Simulation summary

Crystal & Space group & Functional & Volume [Å³ per atom] \\
\hline
WNi$_3$Cu$_2$ & P-3m1, trigonal & r²SCAN & 11.7 \\
Pb$_3$Se$_4$ & I2$_1$2$_1$2$_1$, orthorhombic & r²SCAN+rVV10 & 28.3 \\
Pd2O3 & Cmce & r²SCAN & 11.0 \\
Lu$_2$NiO$_4$ & P-1, triclinic & r²SCAN+U & 12.4 \\